Calculated properties

Ti₂PTe (R3m, #160) | r2SCAN | electrons per atom (filled shells, Ti 3d) 3.1 | band centre from the Fermi level (filled shells, Ti 3d) -2.57 eV | electrons per atom (filled shells, P 3p) 3.8 | band centre from the Fermi level (filled shells, P 3p) -4.46 eV | electrons per atom (filled shells, Te 5s) 1.7 | band centre from the Fermi level (filled shells, Te 5s) -12.65 eV
Sc4Ir2Cu (R-3m) | r2SCAN | electrons per atom (filled shells, Sc 3d) 1.8 | band centre from the Fermi level (filled shells, Sc 3d) -2.28 eV | electrons per atom (filled shells, Ir 5d) 8.2 | band centre from the Fermi level (filled shells, Ir 5d) -2.95 eV | electrons per atom (filled shells, Cu 3d) 9.7 | band centre from the Fermi level (filled shells, Cu 3d) -3.41 eV
Y₈Ge₃AsS₄ (R3̄m, #166) | r2SCAN | electrons per atom (filled shells, Y 4d) 2.0 | electrons per atom (filled shells, Ge 4s) 1.3 | band centre from the Fermi level (filled shells, Ge 4s) -8.16 eV | electrons per atom (filled shells, Ge 4p) 3.2 | band centre from the Fermi level (filled shells, Ge 4p) -1.67 eV | electrons per atom (filled shells, As 4s) 1.5
TlCd₂InCl₈ (C2/m, #12) | r2SCAN+rVV10 | electrons per atom (filled shells, Tl 6s) 2.0 | band centre from the valence band top (filled shells, Tl 6s) -2.77 eV | electrons per atom (filled shells, Tl 6p) 0.7 | electrons per atom (filled shells, Cd 4d) 10 | band centre from the valence band top (filled shells, Cd 4d) -7.10 eV | electrons per atom (filled shells, In 5s) 0.8
Hf₄PSe₅ (C2/m, #12) | r2SCAN | electrons per atom (filled shells, Hf 5d) 2.9 | electrons per atom (filled shells, P 3p) 3.8 | band centre from the Fermi level (filled shells, P 3p) -4.85 eV | electrons per atom (filled shells, Se 4p) 4.5 | band centre from the Fermi level (filled shells, Se 4p) -3.62 eV
K₄Ac₃PuTe₈ (R3̄m, #166) | r2SCAN+rVV10 | electrons per atom (filled shells, Pu 5f) 5.3 | band centre from the valence band top (filled shells, Pu 5f) -0.63 eV | electrons per atom (filled shells, Te 5s) 1.7 | band centre from the valence band top (filled shells, Te 5s) -9.88 eV | electrons per atom (filled shells, Te 5p) 4.7 | band centre from the valence band top (filled shells, Te 5p) -1.49 eV
TlBiMg₂O₆ (R3, #146) | r2SCAN | electrons per atom (filled shells, Bi 6p) 1.1 | band centre from the valence band top (filled shells, Bi 6p) -3.55 eV | electrons per atom (filled shells, O 2p) 5.1 | band centre from the valence band top (filled shells, O 2p) -1.76 eV
FeCo₃Zn₂ (Cmmm, #65) | r2SCAN | electrons per atom (filled shells, Fe 3d) 6.7 | band centre from the Fermi level (filled shells, Fe 3d) -3.01 eV | electrons per atom (filled shells, Co 3d) 8.0 | band centre from the Fermi level (filled shells, Co 3d) -2.07 eV | electrons per atom (filled shells, Zn 3d) 9.9 | band centre from the Fermi level (filled shells, Zn 3d) -7.31 eV